First-principles data

ZnMn3Cr8S16 (R3m), at 600 K by r²SCAN -> cubic anharmonic force as a percentage of the harmonic force at classical thermal displacements 24, 100 × τ_4ph⁻¹/τ_total⁻¹ for heat-carrying modes 8, percent of lattice heat conduction due to interband phonon tunneling 6
Ca2Bi2Se5 (P-3m1), at 600 K by r²SCAN+rVV10 -> cubic anharmonic force as a percentage of the harmonic force at classical thermal displacements 28, 100 × τ_4ph⁻¹/τ_total⁻¹ for heat-carrying modes 12, percent of lattice heat conduction due to interband phonon tunneling 16
AlFeMgO4 (P4_122, #91), at a temperature of 300 K by r²SCAN+U -> cubic anharmonic force as a percentage of the harmonic force at classical thermal displacements 13, 100 × τ_4ph⁻¹/τ_total⁻¹ for heat-carrying modes 2, percent of lattice heat conduction due to interband phonon tunneling 3
rhombohedral bismuth iodide (R-3, #148), at a temperature of 300 K by r²SCAN+rVV10 -> cubic anharmonic force as a percentage of the harmonic force at classical thermal displacements 24, 100 × τ_4ph⁻¹/τ_total⁻¹ for heat-carrying modes 14, percent of lattice heat conduction due to interband phonon tunneling 14
Bi2Ni4ZrHf2Sb2 (I-42m, #121), at a temperature of 300 K by r²SCAN -> cubic anharmonic force as a percentage of the harmonic force at classical thermal displacements 14, 100 × τ_4ph⁻¹/τ_total⁻¹ for heat-carrying modes 3, percent of lattice heat conduction due to interband phonon tunneling 2
PtSr2SbO6 (C2/m, #12), at a temperature of 600 K by r²SCAN -> cubic anharmonic force as a percentage of the harmonic force at classical thermal displacements 22, 100 × τ_4ph⁻¹/τ_total⁻¹ for heat-carrying modes 20, percent of lattice heat conduction due to interband phonon tunneling 14
La4SbTe2Se (P2/m), at 300 K by r²SCAN+rVV10 -> cubic anharmonic force as a percentage of the harmonic force at classical thermal displacements 18, 100 × τ_4ph⁻¹/τ_total⁻¹ for heat-carrying modes 13, percent of lattice heat conduction due to interband phonon tunneling 1
strontium zinc oxysulfide (SrZnOS) (Cmc2_1, #36), at a temperature of 300 K by r²SCAN -> cubic anharmonic force as a percentage of the harmonic force at classical thermal displacements 21, 100 × τ_4ph⁻¹/τ_total⁻¹ for heat-carrying modes 7, percent of lattice heat conduction due to interband phonon tunneling 2